Computed values

10H-zinc sulphide was studied in GGA-PBE (remark: doubtful: it includes the strain energy of another functional's geometry), where its formation energy equals -0.81 eV per atom. As measured, ZnS (zinc blende, F-43m) has a formation enthalpy of -49.2 kcal/mol (298 K).
Within GGA-PBE, In2Ga in P-62m is found to have a formation energy of 0.04 eV per atom.
ScMn6Sn3Si3 in P-6m2 was studied in PET-OMat-S (machine-learned potential), where its formation energy equals -0.20 eV per atom.
NiMo in P2/m was studied in GGA-PBEsol, where its formation energy equals 0.05 eV per atom.
Within GGA-PBEsol, SrCaPt3O8 in R3m is found to have a formation energy of -1.43 eV per atom.
PbHfH6 in C2/m was studied in GGA-PBEsol (remark: doubtful: it includes the strain energy of another functional's geometry), where its formation energy equals 0.02 eV per atom.
CuGaC in F-43m was studied in PET-OMAD-S (machine-learned potential), where its formation energy equals 0.72 eV per atom.
Within MACE-MPA-0 (machine-learned potential), tetragonal sodium borohydride in P42/nmc is found to have a formation energy of -0.42 eV per atom. When NaBH4 (Fm-3m) is measured, the formation enthalpy is -188.6 kJ/mol, or -0.3258 eV/atom (298 K).
PbCdS2 in P3m1 was studied in GGA-PBE, where its formation energy equals -0.53 eV per atom.
Hf2NbTiO8 in P-42m was studied in r²SCAN (remark: doubtful: it includes the strain energy of another functional's geometry), where its formation energy equals -3.42 eV per atom.
Within LAK, ordered Sn0.5Ge0.5Te in Cm (remark: doubtful: it includes the strain energy of another functional's geometry) is found to have a formation energy of -0.04 eV per atom.
Sr2SmCrTe5 in Cmc21 was studied in GGA-PBE, where its formation energy equals -1.36 eV per atom.